Calculated properties

silver mercury indium selenide (AgHg2InSe4) [I-42m], (001) biaxial strain, ε = -2% / PET-MAD-S 1.6 (machine-learned potential) / volume: 28.6 Å³ per atom
ZrAsSe [Immm] / r2SCAN+SOC / calculated band gap: 0.00 eV
rubidium phosphide [P63/mmc] / BLYP / density of states within about 0.2 eV of the Fermi level: 0.766 states/eV per atom / shear modulus (Hill average): 3.62 GPa / Young's modulus (Hill average): 9.87 GPa / elastic constant C11: 15.87 GPa / elastic constant C12: 12.68 GPa / elastic constant C13: 5.51 GPa
RbLaSe2 [R-3m] / PET-OMAD-S (machine-learned potential) / bulk modulus: 34 GPa
Zr6AuSn intermetallic [Pm-3] / SG4 / volume: 20.8 Å³ per atom
Pb4HgS3Se2 [R3m] / PBEsol / volume: 25.6 Å³ per atom
CaNi2Ga [R-3m] / MS1 / volume: 17.9 Å³ per atom
RuO4 [C2/c], at 6 GPa / rVV10 (remark: without LO-TO splitting) / highest zone-center phonon frequency: 944 cm⁻¹